Simulation summary

gaseous SnF(OH)2, name: fluorodihydroxotin by binary-encounter-Bethe (BEB) theory on Hartree-Fock orbitals with an ωB97M-V threshold (remark: not checked against measurements) → total electron-impact ionization cross section Q$_{ion}$(10 eV) 0.0218 Å², total electron-impact ionization cross section Q$_{ion}$(12 eV) 0.168 Å², total electron-impact ionization cross section Q$_{ion}$(15 eV) 0.500 Å², total electron-impact ionization cross section Q$_{ion}$(20 eV) 1.79 Å², total electron-impact ionization cross section Q$_{ion}$(30 eV) 4.20 Å², total electron-impact ionization cross section Q$_{ion}$(50 eV) 6.47 Å²
otherwise H-covered Ge(001)-2×1, strained by +1.5% in its plane, reaction Cl* + H* → HCl(g) (recombinative desorption) with one atom from each of two neighbouring top atoms that aren't dimerised (GeH-Cl and GeH-H), 2.64 nm² cell by r2SCAN+rVV10 (remark: not checked against measurements) → ΔE$_{rxn}$ (separated products) 0.59 eV, surface reaction energy excluding product desorption 0.43 eV, energy cost of desorbing the gaseous product from the surface 0.16 eV
Pca2_1 Hf$_{0.5}$Zr$_{0.5}$O$_{2}$ (011) slab in vacuum (8 cation layers), polarization along c, alternating Hf and Zr planes, 1×2 supercell, 1 O²⁻ moved from the negative to the positive surface per 75 Å² cell by one-shot HSE06 on r2SCAN+rVV10 orbitals and geometries (remark: not checked against measurements; the k-mesh can miss a band edge) → E$_{vac}$ − E$_{CBM}$(bulk) at the positive polar face 1.33 eV, electron affinity from the bulk CBM at the negative polar surface 1.50 eV
Al(C$_{7}$H$_{13}$N)Cl$_{2}$H crystal (C$_{7}$H$_{13}$N: SMILES C$_{1}$CN$_{2}$CCC$_{1}$CC$_{2}$), molecular crystal, space group P21/c, hypothetical packing copied from the Ga analogue by rev-vdW-DF2 (remark: this method missed its lab check on differences between like compounds) → ΔE$_{ZPE}$ (gas minus crystal) -1.7 kJ/mol
RP-phase Sr$_{4}$Ti$_{3}$O$_{10}$ co-doped with 2 La at the Sr site and 2 Al at the Ti site per 2 f.u., lowest arrangement found, stress-free, space group P1, the ideal Ruddlesden-Popper cell's axes a ≤ b by PBEsol (remark: not checked against measurements; functionals disagree on whether it's polar; the cell is polar, so this may be a frozen ferroelectric's response; includes local shifts around the defects) → ionic polarisation (point-charge model, formal valences) 1.4 μC/cm2
a free-standing (011) film of 8 cation layers cut from polar orthorhombic (Pca21) ZrO2, polar axis c, with 1 × (O²⁻ added on the positive face and O²⁻ taken off on the negative face) per 38 Å² cell by one-shot HSE06 on r2SCAN+rVV10 orbitals and geometries (remark: this method missed its lab check; it may have no barrier to the lower form; only metastable; the k-mesh can miss a band edge) → depth of the bulk valence band maximum below the vacuum level of the positive polar face 7.97 eV, ionisation energy I from bulk E$_{v}$ at the surface with negative bound charge 6.54 eV
OSiO* → SiO* + O* on the Si-terminated NiSi$_{2}$(111) surface by rev-vdW-DF2 (remark: not checked against measurements) → Δ$_{r}$E for separately adsorbed species 1.39 eV
gaseous TaOF, name: fluorooxotantalum by binary-encounter-Bethe (BEB) theory on Hartree-Fock orbitals with an ωB97M-V threshold (remark: not checked against measurements; Hartree-Fock's electronic state may differ from DFT's; spin-contaminated) → total electron-impact ionization cross section Q$_{ion}$(70 eV) 6.79 Å², total electron-impact ionization cross section Q$_{ion}$(100 eV) 6.79 Å², total electron-impact ionization cross section Q$_{ion}$(200 eV) 5.71 Å², total electron-impact ionization cross section Q$_{ion}$(500 eV) 3.55 Å², total electron-impact ionization cross section Q$_{ion}$(1000 eV) 2.21 Å²
c-In$_{2}$O$_{3}$, substitutional Fe on the In site, lowest-energy configuration for each charge state by HSE06 (remark: not checked against measurements) → relaxation volume ΔV$_{rel}$ of the +2 charge state, Fermi energy at the valence band edge -8.7 Å^3, relaxation volume ΔV$_{rel}$ of the +2 charge state, Fermi energy at the conduction band edge 3.2 Å^3
Cu/Ti/Cu trilayer of fcc Cu(111) and hcp Ti(0001), the Ti being 2 atomic planes thick, bottom-to-top order, 4:3:4 commensurate interface supercell (surface cells per layer), max. strain 0.4%, layer-to-layer twist of close-packed rows 30°, then 30°, top electrode twinned with respect to the bottom one by r2SCAN + Landauer transport (remark: this method missed its lab check on sharp joins of pure metals; an idealized interface; a lower structure may exist) → RA product 3.03 fΩ m², average reflection probability R 77.2 %, Landauer conductance divided by cross-sectional area 0.2550 ×10¹⁵ S/m²
AlMe3 adsorbed on bare Si(111), with adatoms and rest atoms (2×2), non-dissociative adsorption, θ = 0.65 nm⁻² by RPBE-D3//r2SCAN+rVV10 (remark: the same calculation in r2SCAN+rVV10 missed its lab check; at best metastable, as a reacted form is lower in r2SCAN+rVV10) → adsorption energy with respect to half a free trimethylaluminum dimer -0.54 eV
InGaZnO$_{4}$ in a low-density amorphous state at 4.75 g/cm³, Zn atom (with a share of the trapped electrons; neighbours O at 1.85 and 2.05 Å; nearest metal In at 2.53 Å; 2.18 Å from the defect) at an O vacancy (charge 0; the missing O was bonded to 1 In and 2 Zn; nearest metals In at 2.0 Å, Zn at 2.2 Å, Zn at 2.6 Å, Ga at 3.1 Å and Ga at 3.3 Å) by r²SCAN (remark: not checked against measurements; a learned potential made the glass; includes a lasting rearrangement of the glass; with the core hole its sign may differ) → initial-state Zn 1s core-level binding energy shift relative to the Zn average in the defect-free film 0.85 eV, defect-induced initial-state shift in the Zn 1s binding energy of the same atom 0.78 eV
GeSi$_{3}$ (P$\bar{4}$m2), substitutional Se on the Ge site, alloy with an ordered atomic arrangement by HSE06 (remark: a less sure level; a charge may not be stable; this method missed its lab check on levels) → zero-phonon transition energy for electron capture by the q = +2 defect 0.51 eV, Franck-Condon shift d$_{FC}$ for capture of an electron by a center of charge +2 0.05 eV, vertical emission energy for radiative electron capture by the +2 state 0.47 eV, PL FWHM (300 K, electron capture, initial charge +2) 0.11 eV
CH$_{2}$CCH* dissociation to CH$_{2}$CC* + H* on the IrAl(110) surface exposing both Al and Ir by harmonic transition-state theory on optB88-vdW//rev-vdW-DF2 (remark: the same calculation in rev-vdW-DF2 missed its lab check on barriers; a much lower path may exist) → log10 k$_{fwd}$ (s⁻¹) at 200 °C 0.3, log10 k$_{fwd}$ (s⁻¹) at 300 °C 2.7, log10 k$_{fwd}$ (s⁻¹) at 400 °C 4.4, log10 k$_{b}$ (s⁻¹ per site, unit coverages) at 300 °C 6.0
Bi atom adsorbed on free-standing defective graphene with a tetravacancy, one C and its first-neighbour shell being absent by r2SCAN+rVV10 (remark: not checked against measurements; assumes that the spin changes freely) → energy barrier for passing through the monolayer from the landing site 2.13 eV
p(2×1)-O/Mo(110) (0.5 ML, threefold hollow), S atom (bonded to H and C, and to 2 Mo of the surface) of intact adsorbed EtSH, at a coverage of 0.89/nm² by RPBE ΔSCF on r2SCAN+rVV10 geometries (remark: its lab check passed, but had no case like this; at best metastable, as a reacted form is lower) → binding energy E$_{b}$ of the sulfur 2p3/2 level with respect to the Fermi energy after calibration to one experimental line 163.87 eV
a-ZrO$_{2}$/a-Al$_{2}$O$_{3}$ stack, Zr atom (bonded to 5 O at 1.97 to 2.29 Å; 2.1 Å from the defect's centre; 0.4 Å into the amorphous ZrO2 from the interface) at an O vacancy (charge 0; 0.3 Å into the amorphous Al2O3 from the interface) in a stack by PBEsol ΔSCF on HSE06 geometries (remark: atoms' shifts narrowly missed their lab check; one small model of the interface) → E$_{B}$ − ⟨E$_{B}$⟩ for Zr 3d (average taken inside the amorphous ZrO$_{2}$ without the defect) -0.74 eV, initial-state component of the Zr 3d binding-energy shift, referenced to the average peak position inside the pristine a-ZrO$_{2}$ -0.50 eV, final-state term in ΔE$_{B}$(Zr 3d), taking the interior mean of the defect-free amorphous ZrO$_{2}$ as zero -0.24 eV
a-Al$_{2}$O$_{3}$, reaction Al-O + H2O → Al-OH + H-O of one molecule with one Al-O bond, for one representative 1.79 Å Al–O bond, attacked Al coordinated by 4 O, leaving O by 3 Al, at 125° and 134° to the breaking bond by rev-vdW-DF2 on r2SCAN+rVV10 geometries (remark: barely checked against measurements; a learned potential made the glass; other bonds change too; probably about 0.2 eV too low, to judge by coupled cluster on molecules; the search is unsure in glasses with a metal; includes the molecule's move from another atom, where it may react more easily; the attacked bond doesn't fully break) → activation energy relative to the molecule's lowest-energy state next to the bond 2.01 eV
Hf$_{0.5}$Zr$_{0.5}$O$_{2}$:Ga (12.5 cat%) in the monoclinic P21/c phase with compensating V_O on 3.12% of sites, zero stress, one Hf$_{14}$Zr$_{14}$Ga$_{4}$O$_{62}$ special quasirandom structure (SQS) by HSE06 on r2SCAN+rVV10 geometries (remark: not checked against measurements) → HOMO offset relative to the polar orthorhombic Pca2_1 phase, with levels aligned at the anions 0.02 eV, conduction band minimum relative to that of the polar Pca21 phase (aligned at the anions) -0.07 eV
amorphous Ga-Zn oxide (Ga:Zn = 1:5), O atom (neighbours Zn at 1.95 Å (which has 4 O), Zn at 1.97 Å (4 O), Zn at 1.99 Å (3 O), Zn at 2.04 Å (4 O); 3.16 Å from the defect) at an O vacancy (charge +1; the missing O was bonded to 1 Ga and 2 Zn; nearest metals Zn at 1.7 Å, Zn at 1.8 Å, Ga at 2.5 Å, Zn at 2.7 Å and Zn at 2.8 Å) by r²SCAN (remark: a learned potential made the glass; this form is never the stable one in HSE06) → s-like net spin within the atom's PAW radius 0.004 electrons, α minus β p-electron population in the atom's PAW sphere 0.050 electrons
AlN constrained to the flat-layered hexagonal structure and containing 12.5% Be on a cation basis plus compensating V_N on 4.17% of the N sublattice, zero stress, one Al$_{42}$Be$_{6}$N$_{46}$ special quasirandom structure (SQS) by PBEsol (remark: not checked against measurements) → energy difference from the wurtzite phase, E − E$_{wurtzite}$ 174.3 meV per formula unit
amorphous indium gallium zinc oxide with an atomic ratio of In:Ga:Zn = 4:1:1, O atom (bonded to 2 In and 1 Ga; 3.51 Å from the defect) at interstitial H (charge -1; as a hydroxyl; nearest metals In at 2.4 Å, Zn at 2.5 Å, In at 2.5 Å, In at 2.8 Å and In at 2.9 Å) by LAK on r2SCAN geometries (remark: such values missed their lab check; a learned potential made the glass; metals trap two of the electrons, and in HSE06 such forms are almost never as stable as charge +1; includes a lasting rearrangement of the glass) → ¹⁷O quadrupole coupling constant (C_Q) 5.26 MHz
CH$_{3}$C(CH$_{2}$)O(ads) on TiN(100) with N/Ti termination by rev-vdW-DF2 (remark: this method missed its lab check) → E$_{f}$ [CH$_{4}$(g)/H$_{2}$O(g)/H$_{2}$(g) reference] 1.72 eV
O vacancy near the interface of the (001) face of monoclinic HfO$_{2}$ on amorphous SiO$_{2}$, z = 3.4 Å into a-SiO$_{2}$ (z = 0 at interface 1), bonding neighbors: 2 Si by HSE06 (remark: one site in one model; this method missed its lab check; includes rebonding) → total mass-weighted displacement, +2/0 22.0 amu^½ Å